Calculated properties

RPBE run on ScCo2Si2 (I4/mmm), (100) surface finished: adsorption energy of CO by RPBE = -2.08 eV
RPBE run on GaTlS (P31m), (2-1-11) surface plane (remark: relaxed again to a volume 15% larger than its try's) finished: adsorption energy of CO by RPBE = -0.01 eV
RPBE run on rock-salt TaC (Fm-3m), (100) surface finished: adsorption energy of CO by RPBE = -0.586 eV
RPBE run on PrPdAu (C2/m), (11-2) surface finished: adsorption energy of CO by RPBE = -0.79 eV
RPBE run on Bi4PbIn4 (I4/m), (301) surface plane (remark: relaxed again to a volume 8% larger than its try's) finished: adsorption energy of CO by RPBE = 0.00 eV
RPBE run on Ag2LaRbSb2 (P-3m1), (0001) surface plane (remark: relaxed again to a volume 10% larger than its try's) finished: adsorption energy of CO by RPBE = -0.18 eV
RPBE run on ZrHf2C2 (R-3m), (0001) surface plane finished: adsorption energy of CO by RPBE = -2.445 eV
RPBE run on Rh2Ru (I4/mmm), (103) surface plane finished: adsorption energy of CO by RPBE = -1.717 eV
RPBE run on InBi2Se4 (R-3m), (0001) surface plane finished: adsorption energy of CO by RPBE = -0.01 eV
RPBE run on Ni2LaGeSb (P4/nmm) (remark: −1.13 eV on another face) finished: adsorption energy of CO by RPBE = -1.69 eV
RPBE run on BiSnCdAs (R3m), (11-23) surface plane (remark: relaxed again to a volume 10% larger than its try's) finished: adsorption energy of CO by RPBE = -0.03 eV, adsorption energy of COOH by RPBE = -0.35 eV, adsorption energy of CO less that of COOH by RPBE = 0.31 eV
RPBE run on Zr3AlN2 (P6_3/mmc), (0001) surface plane, slab: large finished: adsorption energy of CO by RPBE = -3.038 eV